First-principles data

When interstitial H near the interface of nitrided SiO2 on 4H-SiC(11-20) (3.8 Å deep in the amorphous SiO₂ measured from interface #2, number of bonds: 1 to N for charge +1 e, 1 to Si for charge -1 e) is calculated with HISS (remark: one site in one model; a metastable level in HSE06; the same calculation in HSE06 missed its lab check), the (0/-1) charge transition level above the VBM of 4H-SiC is 1.58 eV.